β-V2O5 (P2_1/m, no. 11)
functional: PBE0+D3(BJ)-ATM
calculated bandgap energy: 3.63 eV
experiment: V2O5 (Pmmn): band gap = 2.23 eV